DFT results

Cu2MnGeTe2S2 [C2], at 300 K by r²SCAN -> ω at 50% κph accumulation 32 1/cm, ω at 90% κph accumulation 57 1/cm
double perovskite Ba2MnMoO6, temp. 600 K by r2SCAN+U -> ω at 50% κph accumulation 73 1/cm, ω at 90% κph accumulation 232 1/cm
hexagonal Mn3Sn, temp. 300 K by r²SCAN -> ω at 50% κph accumulation 85 1/cm, ω at 90% κph accumulation 170 1/cm
CuGaGeS4 [I-4], temp. 300 K by r²SCAN -> ω at 50% κph accumulation 49 1/cm, ω at 90% κph accumulation 75 1/cm
iron carbonate [C2/c], temp. 600 K by r2SCAN+U -> ω at 50% κph accumulation 110 1/cm, ω at 90% κph accumulation 252 1/cm
SrMg5Bi4 [P-3m1], temp. 300 K by r2SCAN+rVV10 -> ω at 50% κph accumulation 38 1/cm, ω at 90% κph accumulation 79 1/cm
Mg2V3O8 [C2/m], at 600 K by r2SCAN+U -> ω at 50% κph accumulation 89 1/cm, ω at 90% κph accumulation 259 1/cm
CaCuVTe3 [P2_1/m], temp. 300 K by r2SCAN+rVV10 -> ω at 50% κph accumulation 31 1/cm, ω at 90% κph accumulation 95 1/cm
orthorhombic inverse perovskite Ca3GeO [Pnma], temp. 600 K by r²SCAN -> ω at 50% κph accumulation 98 1/cm, ω at 90% κph accumulation 299 1/cm
Al3O3N [Pnma], temp. 600 K by r²SCAN -> ω at 50% κph accumulation 135 1/cm, ω at 90% κph accumulation 359 1/cm
MgCdS2 [R-3m], temp. 300 K by r²SCAN -> ω at 50% κph accumulation 70 1/cm, ω at 90% κph accumulation 220 1/cm
manganese sulfite [R-3], temp. 300 K by r2SCAN+U -> ω at 50% κph accumulation 53 1/cm, ω at 90% κph accumulation 141 1/cm